{"formula": "RbSrAs", "sg": "No. 129", "xc": "PET-OMat-S (machine-learned potential)", "shear modulus (Hill average) [GPa]": 7.43, "Young's modulus (Hill average) [GPa]": 19.46, "elastic constant C11 [GPa]": 33.41, "elastic constant C12 [GPa]": 4.31, "elastic constant C13 [GPa]": 11.61, "elastic constant C33 [GPa]": 31.60}
{"formula": "Ge4SSe3", "sg": "No. 166", "xc": "PET-OMat-S (machine-learned potential)", "shear modulus (Hill average) [GPa]": 33.50, "Young's modulus (Hill average) [GPa]": 82.84, "elastic constant C11 [GPa]": 96.40, "elastic constant C12 [GPa]": 25.16, "elastic constant C13 [GPa]": 37.81, "elastic constant C33 [GPa]": 77.48}
{"formula": "Ti3MoIr2", "sg": "Cmmm", "xc": "MACE-MPA-0 (machine-learned potential)", "shear modulus (Hill average) [GPa]": 81.84, "Young's modulus (Hill average) [GPa]": 215.8, "Poisson's ratio (Hill average)": 0.318, "longitudinal speed of sound in a polycrystal [km/s]": 5.183, "transverse speed of sound in a polycrystal [km/s]": 2.676, "elastic Debye temperature [K]": 360.8}
{"formula": "YSbO4", "sg": "No. 14", "xc": "MACE-MPA-0 (machine-learned potential)", "shear modulus (Hill average) [GPa]": 73.22, "Young's modulus (Hill average) [GPa]": 188.7, "Poisson's ratio (Hill average)": 0.289, "longitudinal speed of sound in a polycrystal [km/s]": 6.612, "transverse speed of sound in a polycrystal [km/s]": 3.604, "elastic Debye temperature [K]": 502.8}
{"formula": "NbWGe2Si2", "sg": "No. 99", "xc": "PET-OMAD-S (machine-learned potential)", "shear modulus (Hill average) [GPa]": 126.0, "Young's modulus (Hill average) [GPa]": 303.9, "elastic constant C11 [GPa]": 291.2, "elastic constant C12 [GPa]": 123.4, "elastic constant C13 [GPa]": 90.12, "elastic constant C33 [GPa]": 362.1}
{"formula": "Ga4PN2Sb", "sg": "No. 6", "xc": "HISS", "shear modulus (Hill average) [GPa]": 69.55, "Young's modulus (Hill average) [GPa]": 173.2, "Poisson's ratio (Hill average)": 0.245, "longitudinal speed of sound in a polycrystal [km/s]": 5.930, "transverse speed of sound in a polycrystal [km/s]": 3.447, "elastic Debye temperature [K]": 449.1}
{"formula": "Ga2AsPSe6Te2", "sg": "No. 1", "xc": "PET-MAD-S 1.6 (machine-learned potential)", "remark": "doubtful: it relaxed to a cell whose proportions differ from the given one's by over 8%", "shear modulus (Hill average) [GPa]": 11.85, "Young's modulus (Hill average) [GPa]": 29.62, "highest zone-centre vibration of the computed cell [cm⁻¹]": 401.7, "Poisson's ratio (Hill average)": 0.249, "longitudinal speed of sound in a polycrystal [km/s]": 2.758, "transverse speed of sound in a polycrystal [km/s]": 1.594}
{"formula": "VSTe", "sg": "No. 156", "xc": "HSE06+D3(BJ)", "remark": "doubtful", "shear modulus (Hill average) [GPa]": 16.70, "Young's modulus (Hill average) [GPa]": 44.21, "elastic constant C11 [GPa]": 84.57, "elastic constant C12 [GPa]": 59.44, "elastic constant C13 [GPa]": 12.64, "elastic constant C33 [GPa]": 61.09}
{"formula": "Ca3Al2O6", "sg": "No. 139", "xc": "MACE-MPA-0 (machine-learned potential)", "shear modulus (Hill average) [GPa]": 79.49, "Young's modulus (Hill average) [GPa]": 200.4, "elastic constant C11 [GPa]": 213.1, "elastic constant C12 [GPa]": 151.6, "elastic constant C13 [GPa]": 64.38, "elastic constant C33 [GPa]": 269.9, "experimental value": "Ca3Al2O6 (Pa-3): Young's modulus 145 GPa"}
{"formula": "Al3BAs2P2", "sg": "No. 42", "xc": "DFT (LDA)", "shear modulus (Hill average) [GPa]": 57.76, "Young's modulus (Hill average) [GPa]": 144.0, "highest zone-centre vibration of the computed cell [cm⁻¹]": 628.6, "energy of mixing from B2AsP and Al2AsP in the P-4m2 structure [meV/atom]": 102.4, "Poisson's ratio (Hill average)": 0.246, "Vickers hardness (empirical estimate) [GPa]": 8.722}
{"formula": "Th2P2Se", "sg": "No. 164", "xc": "DFT-PBEsol", "shear modulus (Hill average) [GPa]": 26.53, "Young's modulus (Hill average) [GPa]": 72.40, "elastic constant C11 [GPa]": 127.2, "elastic constant C12 [GPa]": 75.62, "elastic constant C13 [GPa]": 80.97, "elastic constant C33 [GPa]": 89.40}
{"formula": "TiNbRuAl5", "sg": "P4/mmm", "xc": "PET-OMat-S (machine-learned potential)", "shear modulus (Hill average) [GPa]": 63.23, "Young's modulus (Hill average) [GPa]": 161.7, "elastic constant C11 [GPa]": 183.7, "elastic constant C12 [GPa]": 125.5, "elastic constant C13 [GPa]": 68.68, "elastic constant C33 [GPa]": 206.7}
{"formula": "CuAgCdGeS2Te2", "sg": "No. 1", "xc": "DFT-PBEsol", "shear modulus (Hill average) [GPa]": 19.64, "Young's modulus (Hill average) [GPa]": 52.97, "highest zone-centre vibration of the computed cell [cm⁻¹]": 337.0, "energy of mixing from Cu2CdGeS2Te2 and Ag2CdGeS2Te2 in the C2 structure [meV/atom]": -0.731, "Poisson's ratio (Hill average)": 0.348, "longitudinal speed of sound in a polycrystal [km/s]": 3.856}
{"formula": "Zr4PdPt", "sg": "No. 123", "xc": "EAM (force field)", "shear modulus (Hill average) [GPa]": 26.55, "Young's modulus (Hill average) [GPa]": 74.44, "elastic constant C11 [GPa]": 137.1, "elastic constant C12 [GPa]": 114.7, "elastic constant C13 [GPa]": 124.7, "elastic constant C33 [GPa]": 139.4}
{"formula": "Ba2Y2O5", "sg": "No. 46", "xc": "DFT-PBEsol", "shear modulus (Hill average) [GPa]": 41.71, "Young's modulus (Hill average) [GPa]": 108.5, "highest zone-centre vibration of the computed cell [cm⁻¹]": 641.1, "Poisson's ratio (Hill average)": 0.300, "longitudinal speed of sound in a polycrystal [km/s]": 5.185, "transverse speed of sound in a polycrystal [km/s]": 2.771}
{"formula": "MgTaRuIr", "sg": "No. 216", "xc": "DFT-r2SCAN", "shear modulus (Hill average) [GPa]": 131.4, "Young's modulus (Hill average) [GPa]": 332.1, "elastic constant C11 [GPa]": 407.7, "elastic constant C12 [GPa]": 147.3, "elastic constant C44 [GPa]": 132.2, "Poisson's ratio (Hill average)": 0.264}
{"formula": "Ba2AuP", "sg": "No. 160", "xc": "DFT-PBEsol", "shear modulus (Hill average) [GPa]": 13.75, "Young's modulus (Hill average) [GPa]": 35.63, "elastic constant C11 [GPa]": 46.11, "elastic constant C12 [GPa]": 22.33, "elastic constant C13 [GPa]": 19.71}
{"formula": "Pt5Cu", "sg": "No. 189", "xc": "EAM (force field)", "shear modulus (Hill average) [GPa]": 62.49, "Young's modulus (Hill average) [GPa]": 173.0, "elastic constant C11 [GPa]": 384.7, "elastic constant C12 [GPa]": 237.0, "elastic constant C13 [GPa]": 182.7, "elastic constant C33 [GPa]": 302.5}
{"formula": "Hf2NbCN2", "sg": "No. 107", "xc": "PET-OMat-S (machine-learned potential)", "shear modulus (Hill average) [GPa]": 148.4, "Young's modulus (Hill average) [GPa]": 373.4, "elastic constant C11 [GPa]": 452.9, "elastic constant C12 [GPa]": 203.9, "elastic constant C13 [GPa]": 126.6, "elastic constant C33 [GPa]": 492.6}
{"formula": "PbSn4S5", "sg": "R-3m", "xc": "DFT-PBEsol", "shear modulus (Hill average) [GPa]": 33.47, "Young's modulus (Hill average) [GPa]": 84.90, "elastic constant C11 [GPa]": 103.6, "elastic constant C12 [GPa]": 31.31, "elastic constant C13 [GPa]": 48.10, "elastic constant C33 [GPa]": 87.52}
{"formula": "CdAs2", "sg": "No. 33", "xc": "PET-OMAD-S (machine-learned potential)", "shear modulus (Hill average) [GPa]": 17.95, "Young's modulus (Hill average) [GPa]": 47.80, "Poisson's ratio (Hill average)": 0.331, "longitudinal speed of sound in a polycrystal [km/s]": 3.643, "transverse speed of sound in a polycrystal [km/s]": 1.829, "elastic Debye temperature [K]": 203.4}
{"formula": "Y3BiS4Se2", "sg": "No. 6", "xc": "HSE06+D3(BJ)", "shear modulus (Hill average) [GPa]": 22.31, "Young's modulus (Hill average) [GPa]": 56.87, "highest zone-centre vibration of the computed cell [cm⁻¹]": 305.0, "energy of mixing from Bi2S2Se and Y2S2Se in the R-3m structure [meV/atom]": 0.495, "Poisson's ratio (Hill average)": 0.275}
{"formula": "Sc2CoRu2Ir", "sg": "No. 12", "xc": "MACE-MPA-0 (machine-learned potential)", "shear modulus (Hill average) [GPa]": 59.99, "Young's modulus (Hill average) [GPa]": 162.4, "highest zone-centre vibration of the computed cell [cm⁻¹]": 282.3, "energy of mixing from Sc2Ru3Ir and Sc2Co3Ir in the R-3m structure [meV/atom]": -3.135, "Poisson's ratio (Hill average)": 0.354, "longitudinal speed of sound in a polycrystal [km/s]": 5.294}
{"formula": "AgCuHgSnSe4", "sg": "I-4", "xc": "DFT-PBEsol", "shear modulus (Hill average) [GPa]": 16.84, "Young's modulus (Hill average) [GPa]": 46.08, "elastic constant C11 [GPa]": 72.52, "elastic constant C12 [GPa]": 52.23, "elastic constant C13 [GPa]": 51.32, "elastic constant C33 [GPa]": 68.13}